Calculated properties

formula	case	theory	remark	result
rearranged form of bare β-Si3N4(0001)	one impact of a neutral 25 eV H atom, incident along the normal, aimed at a point 0.1 Å from the highest Si atom, on a line that passes 0.10 Å from Si 0.6 Å below the top and 1.66 Å from N at the top, slab at 0 K, depths below the host's highest atom, negative above it	r2SCAN molecular dynamics	the pseudopotentials make the closest collision's repulsion too low; one trajectory, not a mean	potential energy change at 0.1 fs -0.05 eV; potential energy change at 1 fs -0.11 eV; potential energy change at 1.9 fs -0.19 eV; potential energy change at 2.9 fs 1.94 eV; potential energy change at 4 fs 23.92 eV; potential energy change at 4.6 fs 12.82 eV
bare W(100) surface	one impact of a neutral 25 eV He atom, normal impact, aim point at in-plane distances of 1.81 and 1.89 Å from two outermost-layer W atoms, sample at 0 K, depths referenced to the topmost host atom, negative outward	r2SCAN molecular dynamics	the total energy wasn't well conserved; one trajectory, not a mean	potential energy change at 169.1 fs 8.09 eV; potential energy change at 214.8 fs 9.34 eV; potential energy change at 508.8 fs 6.44 eV
a-HfO2 carrying 6.7 OH nm⁻², 0.8 nm⁻² of which were then replaced by Br	recoil ejection of Br from the surface, PKA: outermost Br with 1 Br–Hf bond to the surface, E_PKA = 5.808 eV, direction: outward normal, cell: 1.19 nm², temperature: 0 K, one trajectory	r2SCAN molecular dynamics	a learned potential made the glass	potential energy change at 14.8 fs 0.51 eV; potential energy change at 28.3 fs 1.18 eV; potential energy change at 44.8 fs 1.91 eV; potential energy change at 61.3 fs 2.48 eV; potential energy change at 79.3 fs 2.95 eV
dimerized Si(100) (2×1) with a single H chemisorbed on every dimer atom	one impact of a neutral 25 eV H atom, normal incidence, impact parameter 1.92 Å to Si (1.2 Å below the top) and 0.14 Å to another Si (2.5 Å below the top), slab at 0 K, depths below the host's highest atom, negative above it	r2SCAN molecular dynamics	the pseudopotentials make the closest collision's repulsion too low; one trajectory, not a mean	potential energy change at 5.6 fs 3.75 eV; potential energy change at 6.4 fs 22.72 eV; potential energy change at 9.3 fs -0.45 eV; potential energy change at 12.2 fs 1.15 eV; potential energy change at 15.2 fs 0.86 eV; potential energy change at 18.3 fs 1.98 eV
surface obtained by adding 1.5 H atoms per nm² to bare Cu(111)	recoil ejection of Cu from the surface, Cu kicked along the outward surface normal with 4.851 eV, bonded by 9 Cu-Cu and 1 Cu-H bonds, 0.96 Å beneath the topmost atom, 0.66 nm² supercell, T = 0 K, single trajectory	r2SCAN molecular dynamics	-	potential energy change at 13.99 fs 0.32 eV; potential energy change at 27.19 fs 0.86 eV; potential energy change at 42.59 fs 1.61 eV; potential energy change at 60.19 fs 2.48 eV; potential energy change at 82.19 fs 3.35 eV; potential energy change at 108.59 fs 3.96 eV
bare (0001) surface of α-Al2O3	one impact of a neutral 25 eV Ar atom, incident along the normal, aimed at a point 0.1 Å from the highest Al atom, on a line that passes 0.10 Å from Al at the top and 1.61 Å from O 0.1 Å below the top, slab at 0 K, depths below the host's highest atom, negative above it	r2SCAN molecular dynamics	one trajectory, not a mean	potential energy change at 1.2 fs -0.03 eV; potential energy change at 7.1 fs -0.07 eV; potential energy change at 13 fs -0.05 eV; potential energy change at 18.9 fs 1.50 eV; potential energy change at 26.3 fs 12.54 eV; potential energy change at 65.4 fs 11.89 eV
substrate-free single-layer h-BN	one impact of a neutral 25 eV Cl atom, polar angle 0°, impact parameter 0.71 Å relative to the outermost B and 0.73 Å relative to the outermost N, 0 K, depth referenced to the highest host atom (negative above)	r2SCAN molecular dynamics	one trajectory, not a mean	potential energy change at 0.8 fs -0.27 eV; potential energy change at 6.1 fs -0.39 eV; potential energy change at 11.5 fs -0.02 eV; potential energy change at 16.9 fs 4.11 eV; potential energy change at 22 fs 11.79 eV; potential energy change at 25.2 fs 10.65 eV
clean MgO(100) surface	one impact of a neutral 50 eV Ar atom, incident along the normal, aimed at a point 0.1 Å from the highest Mg atom, on a line that passes 0.10 Å from Mg at the top and 0.09 Å from O 2.1 Å below the top, slab at 0 K, depths below the host's highest atom, negative above it	r2SCAN molecular dynamics	one trajectory, not a mean	potential energy change at 28 fs 22.29 eV; potential energy change at 69.4 fs 28.30 eV; potential energy change at 112.9 fs 18.61 eV; potential energy change at 148.3 fs 15.98 eV; potential energy change at 165.2 fs 18.92 eV; potential energy change at 200.7 fs 17.55 eV
initially bare Mo(110), then modified (added Br: 7.2 per nm²)	recoil ejection of MoBr2 from the surface, kick along the outward normal to the group MoBr2 as a whole with ligands that it shared with its neighbours, which has 10 Mo-Mo and 4 Br-Mo bonds to the surface and whose Mo lies 2.08 Å below the highest atom, 0.84 nm² cell at 0 K, one trajectory after a recoil of 9.642 eV	r2SCAN molecular dynamics	-	potential energy change at 244.53 fs 8.06 eV; potential energy change at 328.53 fs 8.18 eV
GaN (0001) bearing three Cl atoms for each four Ga atoms of the top layer	one impact of a neutral 35 eV Ar atom, 0° off-normal, 0 K slab, initial line of flight 1.42 Å from Cl (1.8 Å above z = 0) and 0.16 Å from Ga (0.1 Å below), depth z positive into the slab from the outermost host atom	r2SCAN molecular dynamics	the total energy wasn't well conserved; one trajectory, not a mean	potential energy change at 215 fs 13.52 eV; potential energy change at 340.9 fs 15.47 eV
4H-SiC(0001), with one H on each top Si atom	recoil ejection of C from the surface, kick along the outward normal to the C atom, which has 4 C-Si bonds to the surface and lies 2.10 Å below the highest atom, 0.98 nm² cell at 0 K, one trajectory after a recoil of 19.71 eV	r2SCAN molecular dynamics	-	potential energy change at 33.01 fs 14.40 eV; potential energy change at 43.8 fs 15.38 eV; potential energy change at 55.57 fs 17.61 eV; potential energy change at 69.99 fs 17.04 eV
bare NiSi(010), in the setting Pnma, whose b is the shortest axis	recoil ejection of Si from the surface, kick along the outward normal to the Si atom, which has 4 Si-Ni and 1 Si-Si bonds to the surface and lies 0.01 Å below the highest atom, 1.13 nm² cell at 0 K, one trajectory after a recoil of 7.208 eV	r2SCAN molecular dynamics	-	potential energy change at 77.07 fs 5.47 eV; potential energy change at 102.76 fs 5.81 eV; potential energy change at 135.76 fs 6.05 eV
reconstructed F-terminated a-SiO2 surface	one impact of a neutral 25 eV H atom, target at 0 K, bombarded at normal incidence, line of incidence 0.56 Å from F (1.4 Å below the surface) and 0.92 Å from Si (2.3 Å below), depth zero at the highest host atom, negative on the vacuum side	r2SCAN molecular dynamics	one trajectory, not a mean; a learned potential made the glass	potential energy change at 0.1 fs -0.02 eV; potential energy change at 1 fs 0.03 eV; potential energy change at 2 fs 0.46 eV; potential energy change at 2.9 fs 2.48 eV; potential energy change at 3.9 fs 9.61 eV; potential energy change at 5.1 fs 7.57 eV
initially bare amorphous InGaZnO4, then modified (added HCl: 7.7 per nm²)	recoil ejection of ZnCl from the surface, kick along the outward normal to the group ZnCl as a whole with ligands that it shared with its neighbours, which has 1 Zn-O, 2 Zn-Cl and 1 Cl-Zn bonds to the surface and whose Zn lies 0.91 Å below the highest atom, 1.16 nm² cell at 0 K, one trajectory after a recoil of 5.208 eV	r2SCAN molecular dynamics	may be off, as the trajectory didn't conserve energy well; a learned potential made the glass	potential energy change at 227.8 fs 3.20 eV; potential energy change at 284.8 fs 3.62 eV
bare TiN(100)	one impact of a neutral 5 eV F atom, incident along the normal, aimed at a point 0.1 Å from the highest Ti atom, on a line that passes 0.10 Å from Ti 0.2 Å below the top and 0.10 Å from N 2.2 Å below the top, slab at 0 K, depths below the host's highest atom, negative above it	r2SCAN molecular dynamics	the total energy wasn't well conserved; one trajectory, not a mean	potential energy change at 77.3 fs 1.91 eV; potential energy change at 119.4 fs 2.12 eV
Si0.5Ge0.5 (100) (2×1) dimer-reconstructed surface, one H per dimer atom, with 13.1 extra O/nm²	recoil ejection of SiO from the surface, 22.4 eV outward recoil normal to the surface applied to all of SiO including shared ligands, one trajectory, 3 Si-O and 1 O-Si bonds to the surface, Si 4.83 Å below the highest atom, A = 1.22 nm², T = 0 K	r2SCAN molecular dynamics	-	potential energy change at 5.53 fs 3.43 eV; potential energy change at 11.58 fs 8.57 eV; potential energy change at 18.76 fs 11.69 eV; potential energy change at 28.63 fs 12.54 eV; potential energy change at 38.99 fs 13.16 eV; potential energy change at 50.54 fs 14.06 eV